DFT results

With harmonic transition-state theory on r²SCAN+rVV10//rev-vdW-DF2, we obtain for the reaction Ru(dmbd)(CO)3* → Ru(CO)3* + dmbd* on Ru(0001) precovered with 7.5 O per nm² (1.59 nm² cell, dmbd: 2,3-dimethylbutadiene) (remark: the same calculation in rev-vdW-DF2 missed its lab check on clean surfaces' barriers; a lower path may have been missed; only an estimate, as no saddle converged; may be too fast, as any rise to the separated fragments isn't counted) a log10 of the unblocked reaction probability per gas-surface encounter at 300 °C (no blocking by the layer) of 0.0.
With harmonic transition-state theory on rev-vdW-DF2, we obtain for NH$_{3}$* → NH$_{2}$* + H* on Mo(110) precovered with 8.9 Cl/nm² (slab cell with a surface area of 1.12 nm²) (remark: this method missed its lab check on clean surfaces' barriers; the barrier may be too high, as the path starts above the reactants' lowest state) a log10 of the unblocked reaction probability per gas-surface encounter at 300 °C (no blocking by the layer) of -10.6.